MgZr3C (Pm-3m) / MS-PBEl / formation enthalpy: -0.4 eV per atom
BiF6HgNa (P3) / DFT-PBEsol / formation enthalpy: -2.2 eV per atom
S5V2 (P2_1/m) / r²SCAN+D3(BJ) / formation enthalpy: -0.7 eV per atom
B2InN4Sc (I-42m) / RPA@r²SCAN / formation enthalpy: -0.4 eV per atom
Ge2SnTe4 (C2/m) / DFT-PBEsol / formation enthalpy: -0.1 eV per atom
Ag4AsO12PTa2 (P1) / DFT-r2SCAN / formation enthalpy: -1.8 eV per atom
HfSe2Te2Zr (P-3m1) / vdW-DF3-opt1 / formation enthalpy: -1.1 eV per atom
CdRh3 (P6_3/mmc) / r²SCAN+SOC / formation enthalpy: 0.1 eV per atom